DFT results

Formula	Space group	Case	Method	Computed widest DOS gap near the Fermi level E_F [eV]	Computed HOMO-LUMO gap [eV]	experiment
alpha-tungstia	P4/nmm	Mo_W, -1% biaxial strain in the (001) plane, 1/8 doping	PBEsol	0.468	0.468	undoped WO3 (phase not stated): band gap = 2.8 eV (orthorhombic)